[r²SCAN+rVV10 with HSE06 band edges] tetragonal ZnF2(100)/cubic RbCl(100): band offset VBM(ZnF2) − VBM(RbCl) = -0.975 eV, band offset CBM(ZnF2) − CBM(RbCl) = -1.11 eV
[r²SCAN+rVV10 with HSE06 band edges] Pnma Na2S5(011) on P2/c InNbO4(110): band offset VBM(Na2S5) − VBM(InNbO4) = 1.93 eV, band offset CBM(Na2S5) − CBM(InNbO4) = -0.161 eV
[r²SCAN+rVV10 with HSE06 band edges] P42/mnm GeO2(100) on Fm-3m RbI(110): band offset VBM(GeO2) − VBM(RbI) = -1.95 eV, band offset CBM(GeO2) − CBM(RbI) = -2.81 eV
[r²SCAN+rVV10 with HSE06 band edges] tetragonal KN3(101)/monoclinic In2Ge2O7(110): band offset VBM(KN3) − VBM(In2Ge2O7) = 1.47 eV, band offset CBM(KN3) − CBM(In2Ge2O7) = 3.11 eV
[r²SCAN+rVV10 with HSE06 band edges] trigonal Ho2O2Se(01-11)/cubic CoSb3(110) (remark: 4f levels left out): band offset VBM(Ho2O2Se) − VBM(CoSb3) = -1.12 eV, band offset CBM(Ho2O2Se) − CBM(CoSb3) = 1.05 eV
[r²SCAN+rVV10 with HSE06 band edges] rhombohedral RbNdSe2(0001)/orthorhombic La3TaO7(110) (remark: 4f levels left out): band offset VBM(RbNdSe2) − VBM(La3TaO7) = 0.537 eV, band offset CBM(RbNdSe2) − CBM(La3TaO7) = -1.88 eV
[r²SCAN+rVV10 with HSE06 band edges] cubic SrTiO3(100)/tetragonal LaCuOS(102): band offset VBM(SrTiO3) − VBM(LaCuOS) = -1.91 eV, band offset CBM(SrTiO3) − CBM(LaCuOS) = -1.43 eV
[r²SCAN+rVV10 with HSE06 band edges] P-4m2 Ga2AsP(100) [zincblende (110)] on R-3m AgScO2(01-12): band offset VBM(Ga2AsP) − VBM(AgScO2) = 1.97 eV, band offset CBM(Ga2AsP) − CBM(AgScO2) = 0.207 eV